Calculated properties

Crystal & Symmetry & System & Functional & Result \\
\hline
CaO$_{8}$Ti$_{2}$W & C2/m & (100) surface plane, slab thickness = 10.5 Å & LDA & calculated lowest direct bandgap 1.912 eV \\
Br$_{3}$CsK$_{2}$ & P$\bar{3}$m1 & point defect $\mathrm{Cs_{K}}^{0}$, cell size N$_{atoms}$ = 24 & HSE & calculated largest gap near E$_{F}$ 5.396 eV; calculated HOMO-LUMO gap 5.396 eV \\